formula, space group, method, reflectance (λ = 450 nm) [%], reflectance (λ = 550 nm) [%], reflectance (λ = 633 nm) [%], reflectance (λ = 650 nm) [%]
La₅Ru₂Ge, No. 140, DFT-r2SCAN, 57, 59, 58, 58
Sr₂IrAgC, No. 123, DFT-r2SCAN, 40, 45, 45, 43
Ag₄Al₃, No. 8, DFT-r2SCAN, 72, 74, 77, 77
FeIr₃, No. 221, DFT-r2SCAN, 74, 76, 75, 75
LaRuZn₂, No. 15, DFT-r2SCAN, 53, 57, 58, 58
MgZr₅In₆, No. 12, DFT-r2SCAN, 48, 49, 51, 51
LiScMgPt, No. 216, DFT-r2SCAN, 41, 52, 42, 36
Sc₂NiZn₃, No. 166, DFT-r2SCAN, 52, 57, 57, 57
HfCuAu₄, No. 12, DFT-r2SCAN, 47, 41, 42, 43
Mg₃Zn₂Al, No. 227, DFT-r2SCAN, 81, 79, 80, 79
ZrRuSb, No. 216, DFT-r2SCAN, 50, 36, 28, 31
Pd8BBi2, C2/m, DFT-r2SCAN, 50, 52, 57, 58